formula; space group; method; remark; K_0 [GPa]
hexagonal ordered Hf₀.₅Ti₀.₅C; P6̄m2; MACE-MPA-0 (machine-learned potential); doubtful: it relaxed to a cell whose proportions differ from the given one's by over 8%; 230
trigonal GaIn₅N₆; P31m; GFN1-xTB (tight binding); -; 80